formula; space group; system; functional; remark; result
a 2-atom Re cluster on monolayer h-BN; -; lowest form found, unreacted with the surface; DFT (PBEsol); the same calculation in r2SCAN+rVV10 missed its lab check; "binding energy per atom relative to isolated adatoms (positive = bound) 2.79 eV; reaction energy for cluster(N) → cluster(N−1) + isolated adatom, all adsorbed 5.57 eV; E_form per atom (vs. bulk metal) 5.90 eV; cohesive energy per atom of the adsorbed cluster, including its bonding to the surface, vs. free atoms (positive = bound) 2.89 eV"
amorphous ternary oxide containing gallium and zinc in a mole ratio of 1 to 5; -; "O atom (bonded to 4 Zn; 3.16 Å from the defect) at an O vacancy holding one H (charge +1; as H on metal; the missing O was bonded to 2 Ga and 1 Zn; nearest metals Ga at 1.7 Å, Zn at 2.0 Å, Ga at 2.9 Å, Zn at 3.1 Å and Ga at 3.4 Å)"; r2SCAN meta-GGA; "such values missed their lab check; a learned potential made the glass"; "¹⁷O quadrupole coupling constant (C_Q) 2.34 MHz; η_Q 0.25"
formation of SiI2* and an adsorbed chlorine atom from SiClI2* on silicon-terminated C49-type TiSi2(021) (Miller indices for a < c < b); -; -; harmonic transition-state theory on r2SCAN+rVV10//rev-vdW-DF2; "the same calculation in rev-vdW-DF2 missed its lab check on barriers; an adsorbate has partly split; the surface itself rearranges"; common logarithm of the rate constant of the back reaction in s⁻¹ per site, at 300 °C and unit coverages 2.3
Y+W co-substituted HfO2 with the tetragonal P42/nmc structure (cation-site fractions: 6.25% Y, 3.12% W); -; relaxed lattice parameters and positions (zero stress), one Hf29Y2WO64 SQS, no configurational averaging; r2SCAN+rVV10; the tetragonal cell is distorted, and is tetragonal only on average; "effective coordination number of Y 7.8; mean bond distance of Y to its bonded neighbours 2.309 angstrom; effective coordination number of Hf 6.6; mean bond distance of Hf to its bonded neighbours 2.134 angstrom; effective coordination number of W 4.3; mean bond distance of W to its bonded neighbours 1.833 angstrom"
interstitial H in a non-crystalline In-Ga-Zn mixed oxide (In:Ga:Zn = 4:1:1 by moles of metal); -; averaged over sites; HSE06 (relaxed in HSE06) + transition-state theory with r2SCAN prefactors; "a learned potential made the glass; not checked against measurements"; "order of magnitude (log10) of the per-second rate at which the proton moves to another O by its lowest-barrier hop at 100 °C, charge state +1 6.0; order of magnitude (log10) of the per-second rate at which the proton moves to another O by its lowest-barrier hop at 250 °C, charge state +1 8.0; order of magnitude (log10) of the per-second rate at which the proton moves to another O by its lowest-barrier hop at 400 °C, charge state +1 9.1"
gaseous IrCp(CO)(thf)⁺; -; doublet, cation of: carbonyl(cyclopentadienyl)(tetrahydrofuran)iridium; ωB97X-D3(BJ); -; "Hirshfeld spin on the bound CO 0.10; Hirshfeld spin population on the tetrahydrofuran ligand 0.06"
the reaction SiI2OCH3* → SiIOCH3* + I* on Si-terminated HfSi(210) (axes b < c < a); -; -; rev-vdW-DF2; this method missed its lab check; activation energy from the adsorbed reactant 0.09 eV
a 4-atom Au cluster on TiN(111), with a full layer of F in the places of the next N; -; lowest heaped or upright form; r2SCAN+rVV10; an idealized termination; "shortest Au-Au distance in the cluster 2.50 angstrom; d_min(F_surf) 2.35 angstrom; Q_Bader of the cluster 0.02 e; cluster net spin magnetic moment from Hirshfeld analysis 0.0 μ_B; adhesion energy of the cluster to the support, without cluster relaxation energy (positive = attractive) 0.87 eV"
gaseous GeH3(hmds); -; name: (bis(trimethylsilyl)amino)germane; binary-encounter-Bethe (BEB) theory on Hartree-Fock orbitals with an ωB97M-V threshold; not checked against measurements; "electron-impact ionization rate constant (Maxwellian EEDF, T_e = 2 eV) 5.8e-16 m³/s; electron-impact ionization rate constant (Maxwellian EEDF, T_e = 3 eV) 5e-15 m³/s; electron-impact ionization rate constant (Maxwellian EEDF, T_e = 5 eV) 3.6e-14 m³/s; electron-impact ionization rate constant (Maxwellian EEDF, T_e = 10 eV) 2e-13 m³/s"
clean m-ZrO2(001); -; etch step PF3(g) → F (on 2 Zr) + PF2 (on 1 O and 1 Zr), with the surface's Zr-O parted (PF3 breaking its P-F bond), periodic surface cell, 1.07 nm² in area; RPBE//r2SCAN+rVV10; "not checked against measurements; the surface is metastable, as it has a lower form"; "pre-reaction adsorption energy, negative for a bound state 0.17 eV; ΔE from the separated reactants to the product -1.85 eV"
Ga2O3 (amorphous); -; reaction Ga-O + H2 → Ga-H + H-O of one molecule with one Ga-O bond, attack on the Ga of an GaO4 unit at one 1.79 Å bond chosen for a low saddle point, leaving O shared by 2 Ga with a bridging angle of 103°; r2SCAN+rVV10; "a learned potential made the glass; other bonds change too; includes a lasting rearrangement of the glass"; change in zero-point energy on forming the prereaction complex from the gas-phase molecule and the empty glass 0.06 eV
3C-SiC; F-43m; Fe on Si's site, 3C polytype, charge 0, spin 2, about C3v symmetry, nucleus: Si with 4 C at 1.86 to 1.89 Å, 3.09 Å from the atom with the most spin, mean of 6 alike; r2SCAN on HSE06 geometries; may be spin-contaminated; Voronoi spin population of the atom 0.023 electrons
a-InGaZnO4; -; "In atom (neighbours O at 2.10, 2.13, 2.16, 2.17 and 2.47 Å; nearest metal Ga at 2.96 Å; 2.15 Å from the defect) with the most spin in its sphere at an O vacancy with one H 2.9 Å away (charge 0; as H on metal; the missing O was bonded to 3 In and 1 Ga; the metals nearest to the vacant site are In at 1.8 Å, In at 2.2 Å, Ga at 2.2 Å, In at 3.4 Å and In at 3.6 Å)"; r2SCAN meta-GGA; "a learned potential made the glass; it may ionize in a larger cell; this form is never the stable one in HSE06"; "N_s↑ − N_s↓ in the atom's PAW sphere 0.062 electrons; p spin population ρ_p inside the atom's PAW sphere 0.044 electrons; d spin density integrated over the atom's PAW sphere 0.011 electrons"
SiH2I2* dissociation to SiH2I* + I* on the Co/Si termination of CoSi(100), I-precovered at 5.1 nm⁻²; -; slab area 1.17 × 10⁻¹⁴ cm² per cell; harmonic transition-state theory on RPBE//rev-vdW-DF2; "the layer rearranges into a higher form than its reference, and a lower one may exist; the search may have missed a lower arrangement of the layer; any barrier to entering the layer is left out; only an estimate, as no saddle converged"; log10 γ (reaction probability per gas-phase collision with the surface, no blocking by the layer, 300 °C) -30.9
monoclinic HfO2; P21/c; (La(Hf)–Y(Hf)) defect complex, charge -1, spin 1/2, about C1 symmetry, nucleus: Y with 7 O at 2.15 to 2.46 Å, part of the defect, 2.17 Å from the atom with the most spin; HSE06 hybrid DFT; "this charge is never the stable one; the isotropic part lacks core polarization"; "⁸⁹Y Fermi contact coupling a_iso 8.01 MHz; ⁸⁹Y dipolar hyperfine coupling constant T (A∥ = A_iso + 2T) -0.54 MHz"
Ge; -; (Al(Ge)–N(Ge)) defect complex, at the measured lattice, charge -1, spin 1/2, about Cs symmetry, nucleus: N with 1 Al at 1.90 Å and 2 Ge at 1.94 to 1.95 Å, part of the defect, 2.87 Å from the atom with the most spin; HSE06 hybrid DFT; this charge is never the stable one; "nitrogen-14 hyperfine interaction tensor eigenvalue closest to zero 47.0 MHz; intermediate-magnitude principal value of the ¹⁴N hyperfine tensor 47.0 MHz; ¹⁴N HFC tensor principal value of greatest magnitude 64.1 MHz; core polarisation term of the ¹⁴N isotropic HFCC -5.25 MHz"
a-SiO2 with 4.1 surface OH sites per nm²; -; "band of the Mo-Cl stretch of Cl bonded to Mo (mixed with the Mo-O stretch of OH bonded to Mo and Si; 2 modes per cell) at the reacting site before the step O-H* + O-MoCl4* → (O)2MoCl3* + HCl (earlier: MoCl5 binds at O-H and loses Cl as HCl), computational cell 1.5 nm² in area"; rev-vdW-DF2; "such values missed their lab check in r2SCAN+rVV10; one small patch, and a learned potential made the glass; less sure, as it couples to atoms that were held"; intensity-weighted mean harmonic frequency 414 cm⁻¹
reaction of WBr2F3 with HF to form WBrF4 and HBr in the gas phase; -; -; ωB97X-D3(BJ); -; "Δ_rS(298 K, 1 bar) 1.1 J/(mol K); ΔZPE of reaction -5.1 kJ/mol"
Si; -; Ta(Si) center, net charge +1, off-centre Ta in the optimised geometry; PBEsol (partly with r2SCAN force constants) + T-matrix; "not checked against measurements; from a small supercell, whose images affect the defect strongly"; lowest phonon scattering resonance frequency (sharp or broad) from phase-shift analysis 2.2 THz
single Ag adatom at an A step (with a square microfacet) of Ir(111); -; -; RPBE; the same calculation in r2SCAN+rVV10 missed its lab check on metal adatoms; energy change on adsorbing a free atom at the step's foot (negative if bound) -2.606 eV
gaseous SbMe2Ph; -; name: dimethyl(phenyl)antimony; binary-encounter-Bethe (BEB) theory on G0W0 levels//ωB97X-D3(BJ); not checked against measurements; "electron-impact TICS at 10 eV 0.681 Å²; electron-impact TICS at 12 eV 2.26 Å²; electron-impact TICS at 15 eV 5.31 Å²; electron-impact TICS at 20 eV 11.2 Å²; electron-impact TICS at 30 eV 19.2 Å²; electron-impact TICS at 50 eV 25.1 Å²"
grain-boundary diffusion of Si in the fcc Al Σ5 (001) twist boundary; -; -; RPBE; the same calculation in r2SCAN missed its lab check; "E_m of the Si–vacancy complex on Al sites, ∥ [310] 0.38 eV; E_m of the Si–vacancy complex on Al sites, ∥ [-130] 0.29 eV; diffusion barrier of the Si interstitial or interstitialcy along [310] 0.42 eV; diffusion barrier of the Si interstitial or interstitialcy along [-130] 0.43 eV"
polar orthorhombic (Pca21) Hf0.5Zr0.5O2 with Al on 3.12% of the cation sites, Gd on 3.12% of the cation sites and compensating vacancies on 1.56% of the O sites; -; stress-free, one quasi-random Hf15Zr15AlGdO63 cell, uniform polarization reversal through the tetragonal structure; DFT (PBEsol); "the same calculation in r2SCAN+rVV10 missed its lab check; real films switch at far lower fields"; "intrinsic coercive field from the maximum slope of the switching path, forward 9.7 MV/cm; intrinsic coercive field from the maximum slope of the switching path, backward 9.2 MV/cm"
Ni at the Σ11 (332)[1-10] symmetric tilt grain boundary in fcc Cu; -; substituting for Cu, 3.34 solute atoms per nm²; r2SCAN + Landauer transport; "this method missed its lab check on pure metals' clean boundaries; the solute hardly binds there; the solute's site lies off the boundary plane; may not be converged"; "segregation-induced change in GB specific resistance 0.037 fΩ m²; RA product 0.220 fΩ m²; average electron reflection coefficient 19.8 %; G/A (Landauer) 0.9006 ×10¹⁵ S/m²"
amorphous InGaZnO_x (In/Ga/Zn molar ratio 3/2/1); -; "O atom (bonded to 1 Ga and 3 Zn; 3.53 Å from the defect) at interstitial H (charge +1; as a hydroxyl; nearest metals Zn at 2.3 Å, In at 2.4 Å, In at 2.6 Å, In at 2.7 Å and In at 3.5 Å)"; r2SCAN meta-GGA; "not checked against measurements; a learned potential made the glass; without the cell's charged background, about 0.2 eV higher per unit of positive charge; with the core hole its sign may differ"; "O 1s BE shift (initial state only) vs. mean O BE of the defect-free film -0.22 eV; O 1s BE shift (initial state only, same atom, defective minus pristine) 0.10 eV"
the first transition state in the aqueous oxidation of the Si-Si bond of Si(SiH3)2F-SiH3 (a cluster model of silicon) by H2O2 with NH3; -; "3 further explicit waters, etchant at 1 mol/L, its parts already together, multistep oxidation; at this point: Si-O forms and H transfer"; ωB97M-V/SMD//B3LYP-D4; -; "Wiberg bond order between the central Si and the leaving Si 0.97; net atomic charge of the silicon centre from intrinsic atomic orbitals 0.54 e; IAO atomic charge on the departing Si atom 0.40 e; Si-O Wiberg bond order (forming bond) 0.16"
hafnon (HfSiO4); -; (N(O)–Si(Hf)) defect complex, most stable configuration of each charge state; r2SCAN meta-GGA; not checked against measurements; "relaxation volume of the defect with charge +1, electron chemical potential at the VBM -9.4 Å^3; relaxation volume in charge state +1 with the Fermi level at the conduction band minimum -5.4 Å^3; ∂E^f/∂ε_biax, (001) plane, tensile ε > 0, q = +1, E_F = VBM 332 meV/%; minimum ∂E_form/∂ε over orientations, uniaxial tension along [100] with lateral relaxation, charge state +1, Fermi level at E_v 134 meV/%; maximum strain derivative of the defect formation energy over orientations, uniaxial tension along [100], charge state +1, Fermi level at the VBM 181 meV/%"
a 4-atom In cluster on Rh(111); -; unreacted with the surface; DFT (PBEsol); the same calculation in r2SCAN+rVV10 missed its lab check; ΔE(upright or heaped − flat-lying) 1.28 eV
GaN (hexagonal, P63mc) with 2.78% Ti occupancy on the Ga site (1.2×10²¹ cm⁻³); -; dopants neutral and periodically arranged, cell fixed at undoped r2SCAN, Wyckoff site symmetry m, no SOC; HSE06 on r2SCAN geometries; "not checked against measurements; another form is close in energy, and other methods may prefer it"; "supercell magnetic moment per dopant atom 1 μ_B; local magnetic moment of Ti 0.85 μ_B; magnetization on the sites adjacent to Ti -0.03 μ_B"
surface reaction between Al(CH3)3F* and MoF5* giving Al(CH3)2F* and Mo(CH3)F5* on molybdenum (111); -; -; optB88-vdW//rev-vdW-DF2; "the same calculation in rev-vdW-DF2 missed its lab check; only an estimate, as no saddle converged; further bonds break past the saddle"; transition-state energy relative to the separately adsorbed reactants 1.74 eV
monoclinic (P21/c) Hf0.5Zr0.5O2 with Al on 6.25% of the cation sites and Ta on 6.25% of the cation sites; -; clamped to the polar phase's (001) plane at 0% biaxial strain, in its own lowest orientation, one quasi-random Hf14Zr14Al2Ta2O64 cell; DFT-LDA; not checked against measurements; film energy relative to the polar orthorhombic phase (Pca2_1) film -32.7 meV per formula unit
Mn-doped InAs (F-43m, 5.6×10²⁰ cm⁻³, 3.12% of In sites substituted); -; without spin-orbit coupling, r2SCAN+rVV10 cell size and shape kept as before doping, periodically spaced neutral dopants; LAK on r2SCAN geometries; not checked against measurements; "Fermi velocity relative to that of the undoped band, corrected for supercell zone folding 0.95; Bloch character of the unfolded band at the Fermi energy 83 %; relative Mn weight in the band's Fermi-surface states 7.8 %; band weight on replaced host atom (undoped, at FS) 0.8 %"